Computed values

Formula  System  Theory  Remark  Lower limit of log10 of the uptake rate on Mo(110) over that on SiO2 (250 °C)  Lower limit of log10 of the uptake rate on Mo(110) over that on SiO2 (350 °C)  Upper limit of log10 of the uptake rate on Mo(110) over that on SiO2 (250 °C)  Upper limit of log10 of the uptake rate on Mo(110) over that on SiO2 (350 °C)
Mo(110) (clean) vs. a-SiO$_{2}$ (4.1 OH nm⁻²)  initial uptake of tricarbonyl(trimethylenemethane)ruthenium after the inhibitor 3-hexyne (100 Pa; a full layer wherever it stays), precursor at 10 Pa  transition-state theory on optB88-vdW//r²SCAN+rVV10 (no better than guessing on published processes)  r2SCAN+rVV10 missed its lab check on sticking probabilities; first steps on ideal surfaces, not a film's selectivity; one patch of a glass that a learned potential made; the limits are for a further step that takes 1 s or no time; the reference surface relaxed to a lower form; the slab has a lower form; this approach missed its lab check on selectivity; uptake on Mo(110) is rough  -13.7  -11.7  -11.5  -7.8